Calculated properties

fluorite-type CoSi2 [Fm-3m] (+1.6% biaxial strain in the (001) plane) was studied in rev-vdW-DF2 (remark: without LO-TO splitting), where its ω_max(Γ) equals 343 cm-1. Within GGA-PBEsol, cubic AgLu₂Tl [Fm3̄m, No. 225] (under 6 GPa pressure) (remark: without LO-TO splitting) is found to have an ω_max(Γ) of 118 cm-1. A sheet of NbSe₂ was studied in GFN1-xTB (tight binding) (remark: without LO-TO splitting), where its ω_max(Γ) equals 266 cm-1. monoclinic B₃Ga₃In₂N₈ [Pm, No. 6] was studied in PET-OMAD-S (machine-learned potential) (remark: without LO-TO splitting), where its ω_max(Γ) equals 970 cm-1.